{"compound": "(0001)-oriented wurtzite-type Al₀.₆₇Sc₀.₃₃N between Ru(0001) electrodes at zero bias", "system": "8 cation planes thick, ordered alloy with zigzag chains of the rarer cation, hcp Ru strained to fit the film, abrupt single-domain model, with 1 N added for each outermost cation at its top interface, polarized away from the top interface", "method": "PBEsol on r2SCAN+rVV10 geometries", "remark": "the same calculation in HSE06 missed its lab check", "electron barrier (interface that the polarization points away from) [eV]": 2.07, "electron barrier (interface that the polarization points toward) [eV]": 1.29, "hole barrier (interface that the polarization points away from) [eV]": 0.54, "hole barrier (interface that the polarization points toward) [eV]": 1.32}
{"compound": "F-terminated wurtzite ZnO(10-10) with 11.9 F/nm²", "system": "ligand transfer F* + SiHCl3 → Cl* + SiHFCl2, which hands Cl to a top Zn atom (originally bonded to 4 F and 1 O), cell area 1.34 nm²", "method": "r2SCAN+rVV10", "remark": "this method missed its lab check on barriers; a higher saddle may lie on the way; the saddle covers only a later part of the step; the surface is metastable, as it has a lower form", "activation barrier (from the adsorbed state) [eV]": 0.35, "transition-state energy (relative to the separated reactants) [eV]": -0.20}
{"compound": "diamond (C)", "system": "As–C complex (As_C–Cᵢ), charge 0, spin 1/2, about Cs symmetry, nucleus: C with 4 C at 1.50 to 1.56 Å, 2.17 Å from the atom with the most spin, mean of 2 alike", "method": "PBEsol on HSE06 geometries", "remark": "its atoms moved far from the named sites", "isotropic ¹³C hyperfine coupling a [MHz]": 40.7, "axial ¹³C hyperfine coupling b (A∥ = a + 2b) [MHz]": 3.78, "net spin on the atom (in its Voronoi cell) [electrons]": 0.034}
{"compound": "hexagonal Co", "space_group": "P6₃/mmc", "system": "(20-21) slab, miscut from (10-10), no reconstruction, short first interlayer spacing on the terrace, second-lowest-energy step-edge termination (PBEsol), minimum coordination number 6 at Co", "method": "RPBE on rescaled PBEsol geometries", "remark": "not checked against measurements", "work function [eV]": 4.15, "expt.": "Co (hcp, P63/mmc): work function 5 eV"}
{"compound": "diamond cubic Si", "space_group": "Fd-3m", "system": "Pt on Si's site next to Se on Si's site, charge +2, atom: Se with 3 Si at 2.44 to 2.46 Å and 1 Pt at 2.52 Å, part of the defect", "method": "r2SCAN ΔSCF", "remark": "such values missed their lab check, which had only other elements; one k-point can split like atoms by about 0.3 eV", "initial-state part of the Se 3d shift (relative to Se on Si's site at charge 0) [eV]": 0.78}
{"compound": "hydroxylated anatase TiO2(001), with 4.7 terminal OH per nm²", "system": "C atom (in C2H3O2; bonded to 3 H and C) of the adsorbed product of the step OH* + AcOH → OAc* + H2O, coverage 0.78 per nm²", "method": "PBEsol ΔSCF on r2SCAN+rVV10 geometries", "remark": "the real surface's full reconstruction is left out; the product may have lower forms", "core-level C 1s binding energy (from the vacuum level of the adsorbate-free surface, calibrated to one measured line) [eV]": 290.44}
{"compound": "interstitial F in non-crystalline Ga-Zn oxide of metal ratio Ga:Zn = 1:5", "system": "average over sites", "method": "DD-PBE0", "remark": "a learned potential made the glass; not checked against measurements; a lower hop is often missed; one hop doesn't show how mobile it is", "lowest single-hop barrier (charge -1, F moves to another place) [eV]": 0.81}
{"compound": "clean Pt(111) surface", "system": "F atom (in FN; bonded to N) of reacted NF3 (split into FN (on Pt) and 2 × F (on Pt)), areal coverage of 0.94 per square nanometer", "method": "r2SCAN+rVV10", "remark": "other products may be lower", "bond length F-N [Å]": 1.35, "height above the adsorbate-free surface's top heavy atom [Å]": 2.7}
{"compound": "layer-ordered wurtzite AlN with dopants filling adjoining basal planes in succession (Mg on 12.5% and Hf on 12.5% of all cation sites)", "system": "no applied stress or strain, modeled with an Al₃₆Mg₆Hf₆N₄₈ cell", "method": "r2SCAN+rVV10", "mean Bader charge of Al [e]": 2.50}
{"compound": "wurtzite ZnO(0001) film sandwiched between Ti-terminated TiN(111) electrodes under short-circuit conditions", "system": "single-domain model, film thickness of 8 cation planes, TiN (rock salt) epitaxially strained to the film", "method": "PBEsol with a finer k-mesh on r2SCAN+rVV10 geometries", "remark": "the same calculation in HSE06 missed its lab check; an interface reacted; sensitive to the k-mesh; carriers spilled into the film in r2SCAN+rVV10, so barriers and fields reflect a pinned band edge, not the interface", "electron barrier (interface that the polarization points away from) [eV]": -1.32, "electron barrier (interface that the polarization points toward) [eV]": -0.76, "hole barrier (interface that the polarization points away from) [eV]": 2.03, "hole barrier (interface that the polarization points toward) [eV]": 1.46}
{"compound": "hydroxylated monoclinic HfO₂(-111) surface (2.3 terminal OH/nm², 2.3 bridging OH/nm²)", "system": "C atom (in C4H12N2Sb; bonded to 3 H and N; 1.1 Å above the adsorbate-free surface's top heavy atom; one of 3 alike) of the adsorbed product of the step O-H* + Sb(NMe2)3 → O-Sb(NMe2)2* + HNMe2, areal coverage of 0.76 per square nanometer", "method": "r2SCAN+rVV10", "remark": "the product may have lower forms", "shortest bond length C-H [Å]": 1.09, "longest bond length C-H [Å]": 1.10, "bond length C-N [Å]": 1.49}
{"compound": "wurtzite GaN", "system": "Fe–Ge complex (Fe_Ga–Ge_Ga), charge 0, spin 2, about C1 symmetry, nucleus: N with 1 Ge at 1.83 Å, 2 Ga at 1.95 Å and 1 Fe at 2.10 Å, 2.1 Å from the atom with the most spin", "method": "HSE06", "principal ¹⁴N hyperfine value (smallest in size) [MHz]": 2.13, "principal ¹⁴N hyperfine value (middle in size) [MHz]": 2.51, "principal ¹⁴N hyperfine value (largest in size) [MHz]": 4.04, "core-polarization part of the isotropic ¹⁴N hyperfine coupling [MHz]": -0.39}
{"compound": "alpha-Ge", "system": "substitutional Mn (Mn_Ge), charge q = 0, 2S = 3, n_def = 1×10²⁰ cm⁻³", "method": "PBEsol (partly with r2SCAN force constants) + T-matrix and Boltzmann transport", "remark": "the same calculation in r2SCAN missed its lab check; leaves out scattering by the defect's spin or reorientation; from a small supercell, whose images affect the defect strongly; the host's gap nearly or wholly closes in this functional", "lattice thermal conductivity at 300 K (with only the defect's mass change) [W/(m K)]": 49.1, "lattice thermal conductivity at 300 K (with only the defect's force-constant change) [W/(m K)]": 23.3}
{"compound": "pristine β-Si₃N₄(0001)", "system": "O atom (bonded to C, and to Si of the surface; one of 2 alike) of intact adsorbed Mo(CO)6, areal coverage of 0.67 per square nanometer", "method": "r2SCAN+rVV10", "remark": "the surface is metastable, as it has a lower form; at best metastable, as a reacted form is lower", "bond length O-C [Å]": 1.32, "bond length O-Si (to the surface) [Å]": 1.71, "height above the adsorbate-free surface's top heavy atom [Å]": 0.9}
{"compound": "single Hf atom on free-standing ML 1H-MoTe₂ with one empty Te column", "method": "r2SCAN+rVV10", "remark": "not checked against measurements; the saddle is unconfirmed; a trap on the path costs more to leave; leaving the opening costs more", "barrier to pass through the sheet from where it lands [eV]": 0.81}
{"compound": "H_i in a-In-Hf-Zn-O (In:Hf:Zn = 3:1:2)", "system": "O–(2 Hf, 1 Zn) sites, mean value", "method": "r2SCAN", "remark": "a learned potential made the glass; not checked against measurements", "energy relative to the average O site (charge +1) [eV]": -0.08}
{"compound": "hydroxylated alpha-phase Al₂O₃ (0001) with 15.3 × 10¹⁴ bridging OH groups per cm²", "system": "surface O atom (bonded to 2 Al, and to Zn of the adsorbate; level with the adsorbate-free surface's top heavy atom; one of 2 alike) beside the adsorbed product of the step O-H* + O-ZnEt* → (O)2Zn* + C2H6 (earlier: ZnEt2 binds at O-H and loses Et as C2H6), areal coverage of 0.73 per square nanometer", "method": "PBEsol ΔSCF on r2SCAN+rVV10 geometries", "remark": "its lab check passed, but had no case like this; the product may have lower forms", "core-level O 1s binding energy (from the vacuum level of the adsorbate-free surface, calibrated to one measured line) [eV]": 533.92, "core-level O 1s binding-energy shift (relative to the substrate's own line) [eV]": -0.42}
{"compound": "unmodified AlN (10-10) surface", "system": "ordered monolayer of the sulfonic acid C10H5F17O3S (R-SO3H → RSO3* + H*, R = 1H,1H,2H,2H-perfluorodecyl, H* on a surface anion), packing density 3.24 molecules/nm², 1 per supercell", "method": "rev-vdW-DF2", "remark": "this kind of calculation missed its lab check", "monolayer thickness (from the uncoated surface's top atom to the molecules', not counting H) [Å]": 14.2}
{"compound": "gas-phase insertion Ni(tmeda)Cl2 + SiF2 → Ni(SiClF2)(tmeda)Cl", "system": "tmeda: tetramethylethylenediamine", "method": "ωB97X-D3(BJ)", "reaction entropy at 298 K and 1 bar [J/(mol K)]": -200.3, "zero-point contribution to the reaction enthalpy [kJ/mol]": 10.6}
{"compound": "Co(iPr-amd)2 adsorbed on Co/Si-terminated CoSi(100) precovered with 1.9 N(CH3)2 per nm²", "system": "1.56 nm² cell, iPr-amd: N,N'-diisopropylacetamidinate", "method": "optB88-vdW//rev-vdW-DF2", "remark": "the same calculation in rev-vdW-DF2 missed its lab check on clean surfaces; close to its periodic image, so may depend on the cell's size", "adsorption energy (negative if bound) [eV]": -3.10, "change in adsorption energy from the clean surface (positive if weaker) [eV]": 1.33}
{"compound": "the reaction AlH3(N(CH3)3)* → AlH3* + N(CH3)3* on Al/Ir-terminated IrAl(110) precovered with 3.9 Al per nm²", "system": "1.02 nm² cell", "method": "r2SCAN+rVV10//rev-vdW-DF2", "remark": "the same calculation in rev-vdW-DF2 missed its lab check on clean surfaces' barriers; the barrier may be far too high, as the path may not begin at the reactant's lowest pose; only an estimate, as no saddle converged", "energy of the transition state relative to the gas-phase reactant [eV]": -1.42, "energy of the transition state less that on the clean surface, both relative to the gas [eV]": 1.81}
{"compound": "antipolar Pbca-Hf₀.₅Zr₀.₅O₂ with 12.5% of the host cations replaced by europium and 3.12% of the oxygen sites left vacant to compensate", "system": "zero pressure, one Hf₁₄Zr₁₄Eu₄O₆₂ SQS", "method": "r2SCAN+rVV10", "volume per cation site [Å³]": 34.37}
{"compound": "amorphous In-Ga-Zn oxide (In:Ga:Zn = 10:1:1)", "system": "In atom (with a share of the trapped electrons; neighbours O at 2.17, 2.30, 2.33 and 2.58 Å; nearest metal In at 3.02 Å; 1.56 Å from the defect) at an O vacancy holding one H (charge -1; as H on metal; the missing O was bonded to 2 In and 1 Ga; nearest metals In at 1.6 Å, In at 2.1 Å, Ga at 2.4 Å, Zn at 3.6 Å and In at 3.9 Å)", "method": "r2SCAN", "remark": "a learned potential made the glass; it may ionize in a larger cell; metals trap two of the electrons, and in HSE06 such forms are almost never as stable as charge +1", "gain of s electrons in the atom's sphere (relative to the same atom without the defect)": 0.22}
{"compound": "bixbyite In₂O₃", "system": "Ir-on-In substitution (Ir_In), charge +1, spin 1/2, on the In site with 6 O at a mean 2.18 Å, about Ci symmetry, nucleus: In with 6 O at 2.13 to 2.24 Å, 3.35 Å from the atom with the most spin, mean of 2 alike", "method": "HSE06", "remark": "the isotropic part lacks core polarization", "principal ¹¹⁵In hyperfine value (smallest in size) [MHz]": -15.2, "principal ¹¹⁵In hyperfine value (middle in size) [MHz]": -16.1, "principal ¹¹⁵In hyperfine value (largest in size) [MHz]": -16.2}